Simulation summary

We ran r²SCAN+rVV10 on the reaction HfCl4 → HfCl3* + Cl* (dissociative adsorption) on bare Cu(111) facet (0.88 nm² surface cell) and found that its Bader charge of the reacting Hf atom at the transition state is 2.19 e and its Bader charge of the reacting Cl atom at the transition state is -0.58 e.
We ran r²SCAN+rVV10 on the reaction [C2H5O]* + MoCl5 → Cl* + [C2H5O]MoCl4 at a full inhibitor layer of ethanol (bound by EtOH + OH* → C2H5O* + H2O; 5.9 per nm²) on non-crystalline HfO2 with 6.7 surface OH groups per square nanometer (1.19 nm² supercell) (remark: an unconfirmed saddle; one patch of a glass that a learned potential made) and found that its Bader charge of the reacting Hf atom at the transition state is 2.71 e, its Bader charge of the reacting O atom at the transition state is -1.12 e, its Bader charge of the reacting Mo atom at the transition state is 2.21 e and its Bader charge of the reacting Cl atom at the transition state is -0.59 e.
We ran r²SCAN+rVV10 on the reaction HfCl4 → HfCl3* + Cl* at a full inhibitor layer of isopropanol (bound by iPrOH → C3H7O* + ½ H2; 3.8 per nm²) on bare Ru(0001) (1.57 nm² cell) (remark: the inhibitors move aside, over an unknown barrier) and found that its Bader charge of the reacting Hf atom at the transition state is 2.20 e and its Bader charge of the reacting Cl atom at the transition state is -0.60 e.
We ran r²SCAN+rVV10 on the reaction O-Hf(NMe2)3* + H2O → O-Hf(NMe2)2(OH)* + HNMe2 (co-reactant's ligand exchange; following O-H* + Hf(NMe2)4 → O-Hf(NMe2)3* + HNMe2; the grafted Hf is bonded to two O of the surface) on hydroxylated m-ZrO2(-111) (4.5 bridging OH nm⁻²) (1.33 nm² surface cell) and found that its Bader charge of the reacting Hf atom at the transition state is 2.56 e, its Bader charge of the reacting N atom at the transition state is -1.24 e, its Bader charge of the reacting O atom at the transition state is -1.23 e and its Bader charge of the reacting H atom at the transition state is 0.57 e.